## wurtzite gallium nitride, zinc-lithium pair (Zn_Ga–Li_Ga), spin state with total moment 2 μB for defect charge -1 and 1 μB for defect charge -2
HSE results
remark: the pair isn't bound at some charges
charge-state transition level (-/2-) referenced to the VBM: 1.03 eV
charge-state transition level (-/2-) under the CBM: 2.19 eV

## hexagonal boron nitride, oxygen-aluminum pair (O_N–Al_B), at the measured lattice, charge 0, spin 1/2, about Cs symmetry, nucleus: Al with 3 N at 1.78 to 2.26 Å and 1 O at 1.88 Å, part of the defect, 2.34 Å from the atom with the most spin
DD-PBE0 on HSE06 geometries results
remark: the isotropic part lacks core polarization
isotropic component of the aluminum-27 hyperfine interaction: 513 MHz
axial part b of the aluminum-27 hyperfine interaction (A∥ = A_iso + 2b): 31.1 MHz